First-principles data

LDA run on Sc-doped wurtzite AlN with Sc on 16.7% of cation sites, (0001) film at -2% biaxial strain, one quasi-random Al40Sc8N48 cell, uniform polarization reversal through the layered hexagonal structure finished: c-axis spontaneous polarization, half the polarization change on switching = 135.7 μC cm⁻²
r2SCAN+rVV10 run on Y-doped wurtzite Al₀.₇₅Sc₀.₂₅N with Y on 8.33% of cation sites, (0001) film at 0% biaxial strain, one quasi-random Al32Sc12Y4N48 cell, uniform polarization reversal through the layered hexagonal structure finished: c-axis spontaneous polarization, half the polarization change on switching = 108.8 μC cm⁻², mean anion–cation relative displacement = 1.061 Å, Z* of an anion averaged over its travel = -3.01 e
LDA run on Ga-doped wurtzite Al₀.₆₇Sc₀.₃₃N with Ga on 16.7% of cation sites, (0001) film at +3% biaxial strain, one quasi-random Al24Sc16Ga8N48 cell, uniform polarization reversal through the layered hexagonal structure finished: c-axis spontaneous polarization, half the polarization change on switching = 86.6 μC cm⁻²
GGA-PBEsol run on B-substituted wurtzite AlN (8.33% of all cation sites) with substitution limited to every second c-plane cation layer, stress-free, Al44B4N48 cell, uniform polarization reversal through the layered hexagonal structure finished: c-axis spontaneous polarization, half the polarization change on switching = 138.0 μC cm⁻²
r2SCAN+rVV10 run on wurtzite ZnO with Mg on 16.7% of the cation sites, (0001) film at -3% biaxial strain, one quasi-random Zn40Mg8O48 cell, uniform polarization reversal through the layered hexagonal structure finished: c-axis spontaneous polarization, half the polarization change on switching = 97.6 μC cm⁻², mean anion–cation relative displacement = 1.433 Å, Z* of an anion averaged over its travel = -1.93 e
r2SCAN+rVV10 run on Y-doped wurtzite AlN with Y on 16.7% of cation sites, (0001) film at 0% biaxial strain, one quasi-random Al40Y8N48 cell, uniform polarization reversal through the layered hexagonal structure finished: c-axis spontaneous polarization, half the polarization change on switching = 120.2 μC cm⁻², mean anion–cation relative displacement = 1.149 Å, Z* of an anion averaged over its travel = -2.98 e
GGA-PBEsol run on Y-doped wurtzite AlN with Y on 8.33% of cation sites, stress-free, one quasi-random Al44Y4N48 cell, uniform polarization reversal through the layered hexagonal structure finished: c-axis spontaneous polarization, half the polarization change on switching = 125.7 μC cm⁻²
r²SCAN run on Zn-substituted wurtzite Al₀.₇₅Sc₀.₂₅N, 18.8% on cation sites, with 6.25% of N sites vacant to compensate, stress-free, one quasi-random Al27Sc12Zn9N45 cell, uniform polarization reversal through the layered hexagonal structure finished: c-axis spontaneous polarization, half the polarization change on switching = 99.4 μC cm⁻²
GGA-PBEsol run on wurtzite GaN with Gd on 4.17% of the cation sites, stress-free, one quasi-random Ga46Gd2N48 cell, uniform polarization reversal through the layered hexagonal structure finished: c-axis spontaneous polarization, half the polarization change on switching = 130.8 μC cm⁻²
GGA-PBEsol run on wurtzite AlN with Sc on 41.7% of the cation sites, (0001) film at 0% biaxial strain, one quasi-random Al28Sc20N48 cell, uniform polarization reversal through the layered hexagonal structure finished: c-axis spontaneous polarization, half the polarization change on switching = 98.3 μC cm⁻²
r2SCAN+rVV10 run on polar orthorhombic (Pca21) Hf0.5Zr0.5O2, (111) film at 0% biaxial strain, one quasi-random Hf16Zr16O64 cell, uniform polarization reversal with the polar and spacer layers swapping roles (remark: not checked against measurements) finished: c-axis spontaneous polarization, half the polarization change on switching = 53.8 μC cm⁻², spontaneous polarisation normal to the film surface, P_s,⊥ = 31.4 μC cm⁻²
r2SCAN+rVV10 run on wurtzite GaN with B on 4.17% of the cation sites, (0001) film at +1% biaxial strain, one quasi-random Ga46B2N48 cell, uniform polarization reversal through the layered hexagonal structure finished: c-axis spontaneous polarization, half the polarization change on switching = 132.7 μC cm⁻², mean anion–cation relative displacement = 1.237 Å, Z* of an anion averaged over its travel = -3.00 e
GGA-PBEsol run on Ga-doped wurtzite Al₀.₇₅Sc₀.₂₅N with Ga on 16.7% of cation sites, (0001) film at +3% biaxial strain, one quasi-random Al28Sc12Ga8N48 cell, uniform polarization reversal through the layered hexagonal structure finished: c-axis spontaneous polarization, half the polarization change on switching = 98.9 μC cm⁻²
LDA run on Ga-doped wurtzite Al₀.₆₇Sc₀.₃₃N with Ga on 8.33% of cation sites, (0001) film at +2% biaxial strain, one quasi-random Al28Sc16Ga4N48 cell, uniform polarization reversal through the layered hexagonal structure finished: c-axis spontaneous polarization, half the polarization change on switching = 92.7 μC cm⁻²
GGA-PBEsol run on Sc-doped wurtzite GaN with Sc on 25% of cation sites, (0001) film at +1% biaxial strain, one quasi-random Ga36Sc12N48 cell, uniform polarization reversal through the layered hexagonal structure finished: c-axis spontaneous polarization, half the polarization change on switching = 116.6 μC cm⁻²
r2SCAN+rVV10 run on B-doped wurtzite AlN with B on 4.17% of cation sites, (0001) film at -3% biaxial strain, one quasi-random Al46B2N48 cell, uniform polarization reversal through the layered hexagonal structure finished: c-axis spontaneous polarization, half the polarization change on switching = 151.8 μC cm⁻², mean anion–cation relative displacement = 1.268 Å, Z* of an anion averaged over its travel = -2.90 e